First-principles data

MgIn5Ga2 [I4/mmm]
functional: r2SCAN meta-GGA
⟨q_Bader⟩(Mg): 1.44 e
⟨q_Bader⟩(In): -0.24 e
⟨q_Bader⟩(Ga): -0.13 e

La₄AsNSe₂ [P2/m, #10]
functional: r2SCAN+rVV10
⟨q_Bader⟩(La): 1.61 e
⟨q_Bader⟩(As): -1.76 e
⟨q_Bader⟩(N): -1.87 e
⟨q_Bader⟩(Se): -1.40 e

Ta3Cr [Immm]
functional: r2SCAN meta-GGA
⟨q_Bader⟩(Ta): 0.10 e
⟨q_Bader⟩(Cr): -0.30 e

La₅Pt₂As [I4/mcm, #140]
functional: r2SCAN meta-GGA
⟨q_Bader⟩(La): 1.21 e
⟨q_Bader⟩(Pt): -2.10 e
⟨q_Bader⟩(As): -1.83 e

Rb₃K₄NaBr₈ [R3̄m, #166]
functional: r2SCAN+rVV10
⟨q_Bader⟩(Rb): 0.83 e
⟨q_Bader⟩(K): 0.84 e
⟨q_Bader⟩(Na): 0.90 e
⟨q_Bader⟩(Br): -0.84 e

K4SnCl6 [R-3c]
functional: r2SCAN+rVV10
⟨q_Bader⟩(K): 0.86 e
⟨q_Bader⟩(Sn): 1.28 e
⟨q_Bader⟩(Cl): -0.79 e

AlBr₃·6H₂O [R3̄c, #167]
functional: r2SCAN+rVV10
⟨q_Bader⟩(Al): 2.62 e
⟨q_Bader⟩(O): -1.35 e
⟨q_Bader⟩(H): 0.63 e
⟨q_Bader⟩(Br): -0.69 e

YPd4CuSn2 [R-3m]
functional: r2SCAN meta-GGA
⟨q_Bader⟩(Y): 1.75 e
⟨q_Bader⟩(Pd): -0.69 e
⟨q_Bader⟩(Cu): 0.24 e
⟨q_Bader⟩(Sn): 0.38 e

C₆H₈N₄O₆S₂ [C2/c, #15]
functional: r2SCAN+rVV10
⟨q_Bader⟩(C): 0.34 e
⟨q_Bader⟩(H): 0.38 e
⟨q_Bader⟩(O): -1.39 e
⟨q_Bader⟩(N): -0.84 e
⟨q_Bader⟩(S): 3.29 e

C₃₆H₃₀N₄ [P1̄, #2]
functional: r2SCAN+rVV10
⟨q_Bader⟩(C): 0.11 e
⟨q_Bader⟩(H): 0.04 e
⟨q_Bader⟩(N): -1.22 e

Ba₂Ir₃PtSb₄ [P4̄m2, #115]
functional: r2SCAN meta-GGA
⟨q_Bader⟩(Ba): 1.29 e
⟨q_Bader⟩(Ir): -1.04 e
⟨q_Bader⟩(Pt): -0.83 e
⟨q_Bader⟩(Sb): 0.34 e

Mg₂PtSn₂ [C2/m, #12]
functional: r2SCAN meta-GGA
⟨q_Bader⟩(Mg): 1.57 e
⟨q_Bader⟩(Pt): -2.26 e
⟨q_Bader⟩(Sn): -0.43 e